Simulation summary

## InGaAl2O6 in Cm
MACE-MPA-0 (machine-learned potential) results
formation energy per atom: -2.41 eV atom⁻¹

## MnFe₂CoB₂ in Cmm2
PBE results
remark: doubtful: it includes the strain energy of another functional's geometry
formation energy per atom: -0.29 eV atom⁻¹

## Li₅F₃Cl₂ in R3̄m
r2SCAN results
lattice constant a: 3.194 Å
length of lattice vector c: 38.20 Å
D_calc: 2.400 g cm⁻³
average nearest-neighbor distance ⟨dNN⟩: 2.195 Å
min. Cl–1NN distance: 2.405 Å
maximum distance from Cl to its first-shell neighbors: 2.406 Å

## Ba2InNbO6 in P4/mmm, +1% biaxial strain in the (001) plane
PBEsol results
remark: without LO-TO splitting
highest Γ-point phonon frequency: 748 cm⁻¹